First-principles data

Th2ScCPO2 (space group R3m, rhombohedral) by DFT-r2SCAN -> volume 17.5 Å³ per atom
ScTaON2 (space group C2/m) by DFT-r2SCAN -> volume 12.5 Å³ per atom
lithium nitrate (LiNO3) (space group P6122, hexagonal) by DFT-r2SCAN -> volume 17.1 Å³ per atom
dimolybdenum pentoxide (Mo2O5) (space group C2/m, monoclinic) by r2SCAN+U -> volume 17.6 Å³ per atom
YGeF7 (space group Pmmn) by r2SCAN+rVV10 -> volume 11.7 Å³ per atom
Cr2Nb13O15 (space group C2/m, monoclinic) by DFT-r2SCAN -> volume 12.2 Å³ per atom
Li2BeTc4N8 (space group R-3m) by r2SCANh -> volume 9.2 Å³ per atom
Mn2CoZn (space group Fm-3m, cubic) by DFT-r2SCAN -> volume 12.9 Å³ per atom
TiTa2W2B4C3 (space group P-6m2, hexagonal) by DFT-PBEsol -> volume 9.7 Å³ per atom
La5Ni2 (space group C2/c) by DFT-r2SCAN -> volume 29.1 Å³ per atom
Co3Ga2 (space group R-3m) by r2SCAN+rVV10 -> volume 11.5 Å³ per atom
Ta3V (space group C2/m, monoclinic) by DFT-r2SCAN -> volume 17.1 Å³ per atom